Computed values

Formula; Space group; System; Method; Result
AlTi5; Cmmm; -; SevenNet-l3i5 (machine-learned potential); volume 17.1 Å³ per atom
Fe2BaC2; I4/mmm; -; MN12-SX; density of states within about 0.2 eV of the Fermi level 0.301 states/eV per atom
inverse Heusler SnRuMn2; -; -1% biaxial strain in the (111) plane; r2SCAN; "density of states within about 0.2 eV of the Fermi level 0.309 states/eV per atom; mean Fermi velocity 4.999 10⁵ m/s; spin polarisation near the Fermi level 70.97 %; largest spin moment on one atom 3.985 μB; energy relative to the unstrained cell 3.197 meV/atom; mean in-plane stress, positive in tension -3.340 GPa"
Cs2HgSiSe4; I-42m; -; BLYP; volume 36.3 Å³ per atom